Simulation summary

## AlLa$_2$Si [Pmc2$_1$, orthorhombic]
DFT-PBEsol results
density of states within about 0.2 eV of the Fermi level: 0.988 states/eV per atom
shear modulus (Hill average): 30.61 GPa
Young's modulus (Hill average): 78.55 GPa
Poisson's ratio (Hill average): 0.283
longitudinal speed of sound in a polycrystal: 4.392 km/s
transverse speed of sound in a polycrystal: 2.416 km/s

## IrV$_3$ [Fm$\bar{3}$m, cubic], (110) surface, 10.5 Å film
DFT-r2SCAN results
density of states within about 0.2 eV of the Fermi level: 0.886 states/eV per atom

## Ag$_2$MgSiS$_4$ [I$\bar{4}$2m, tetragonal], Bi substitutional on Si ($\mathrm{Bi_{Si}}$), 1 in 4
DFT-r2SCAN results
calculated widest gap near the Fermi level: 1.418 eV
calculated gap between filled and empty levels: 0.000 eV

## Y6CuSe3S2 [C2/m]
PET-OMat-S (machine-learned potential) results
volume: 23.0 Å³ per atom

## Mg4Sc3Ag [P4/mmm], (110) surface, 7.4 Å film
DFT-PBEsol results
work function: 3.84 eV

## Al$_2$Ir$_2$Mn$_3$Ti [P$\bar{4}$m2, tetragonal], Co substitutional on Mn ($\mathrm{Co_{Mn}}$) (14-fold site), 1 in 12
DFT-PBEsol results
remark: doubtful
lattice constant a: 4.164 Å
lattice constant c: 5.900 Å
mean distance from the doped site to its 14 nearest neighbours: 2.721 Å
change in volume per atom: -0.317 %

## NiPt$_4$Ba$_2$Ge$_3$ [P$\bar{4}$m2, tetragonal], neutral Ge vacancy ($\mathrm{V_{Ge}}$) (4-fold site), 30-atom cell, from the pure elements
DFT-PBEsol results
defect formation energy: 1.88 eV

## Al$_4$Cr$_2$Zr [I4/mmm, tetragonal], (101) surface, 7.9 Å film
DFT-PBEsol results
work function: 4.54 eV

## rocksalt aluminum nitride, Pd substitutional on Al ($\mathrm{Pd_{Al}}$), 1 in 27
DFT-r2SCAN results
net spin moment of the cell: 1 μB
largest spin moment on one atom: 0.574 μB

## lonsdaleite silicon, (10$\bar{1}$1) surface, 13.2 Å film, hydrogen-capped
DFT-r2SCAN results
surface energy relative to the bulk and H2 molecules: 0.321 J/m²

## SnZrSe$_4$ [I$\bar{4}$, tetragonal], Sb substitutional on Sn ($\mathrm{Sb_{Sn}}$), 1 in 5
DFT-r2SCAN results
net spin moment of the cell: 1 μB
largest spin moment on one atom: 0.101 μB

## AlPt$_2$CaSi [P4/nmm, tetragonal], (100) surface, 16.5 Å film
HSE12 results
density of states within about 0.2 eV of the Fermi level: 0.375 states/eV per atom